α-cristobalite SiO$_2$(101) with 4.9 Q3 silanols (single Si-OH) per nm², reaction O-H* + Sb(NMe2)3 → O-Sb(NMe2)2* + HNMe2 (first ligand exchange), surface cell area 1.63 nm² by rev-vdW-DF2//r²SCAN+rVV10 (remark: r2SCAN+rVV10 missed its lab check on barriers; a barrierless path may exist) => activation barrier from the adsorbed state 0.09 eV, transition-state energy relative to the separated reactants -0.88 eV, barrier for the back reaction out of an intermediate 0.19 eV, E$_a$,overall incl. desorption (largest energy increase from any state to a later one) 0.09 eV